1. an O vacancy with added 2 H near the interface of Al2O3 on Ga-terminated GaAs(001), 0.1 Å into the amorphous Al2O3 from interface 1, the upper cation-terminated (001) face of GaAs against Al2O3: DFT-r2SCAN (remark: one site in one model; includes a wider rearrangement of the stack; a lower structure may be missing; the passivant doesn't stay bonded at the defect; not checked against measurements) binding energy (positive if bound) relative to 2 separate atoms of interstitial H 5.5 Å into the amorphous Al2O3 (Fermi level at the VBM of GaAs) -0.35 eV